When monoclinic LiV2O4 (space group P21/m) (under uniaxial strain of -4.5% in the [001] direction, other dimensions fixed) is calculated with PBEsol, the mean density of states in a window of roughly ±0.4 eV centred on EF is 0.526 states/eV per atom, the spin polarisation of the electronic states near the Fermi level is 81.58 % and the highest spin magnetic moment among all atomic sites is 1.337 Bohr magnetons. We ran r2SCAN on Sn3Sb4 (space group I-43d) (at 3 GPa) and found that its mean density of states in a window of roughly ±0.4 eV centred on EF is 0.542 states/eV per atom. When spinel MnNi2O4 is calculated with PBEsol (remark: not the ground state; doubtful), the mean density of states in a window of roughly ±0.4 eV centred on EF is 0.945 states/eV per atom, the spin polarisation of the electronic states near the Fermi level is 4.44 % and the highest spin magnetic moment among all atomic sites is 3.007 Bohr magnetons. We ran rev-vdW-DF2 on GeGa4Te7 (space group P-3m1) (-2% uniaxial strain along [1-100]) (remark: doubtful) and found that its mean density of states in a window of roughly ±0.4 eV centred on EF is 0.470 states/eV per atom and its strain energy is 1.107 meV/atom. We ran r2SCAN on monoclinic Ru3IrO8 (space group C2/m) (under biaxial strain of +1.5% in the (001) plane, other dimensions fixed) and found that its mean density of states in a window of roughly ±0.4 eV centred on EF is 0.500 states/eV per atom, its strain energy is 9.114 meV/atom and its mean biaxial stress (tension positive) is 9.458 GPa. When Cu2OSe (space group P-6m2) (at 6 GPa) is calculated with PBE, the mean density of states in a window of roughly ±0.4 eV centred on EF is 0.493 states/eV per atom, the spin polarisation of the electronic states near the Fermi level is -14.96 % and the highest spin magnetic moment among all atomic sites is 0.167 Bohr magnetons. We ran LDA on cubic Co2SiO4 (space group Fd-3m) (-3% biaxial strain parallel to (001)) (remark: doubtful: the average over energy may be far from the value at the Fermi level itself, and can even change the other way) and found that its mean density of states in a window of roughly ±0.4 eV centred on EF is 0.556 states/eV per atom. When trigonal WVS4 (space group P-3m1) (-2% biaxial strain parallel to (0001)) is calculated with PBE+D3(BJ), the mean density of states in a window of roughly ±0.4 eV centred on EF is 0.311 states/eV per atom, the spin polarisation of the electronic states near the Fermi level is -11.83 %, the highest spin magnetic moment among all atomic sites is 0.605 Bohr magnetons, the strain energy is 12.04 meV/atom and the mean biaxial stress (tension positive) is -5.627 GPa.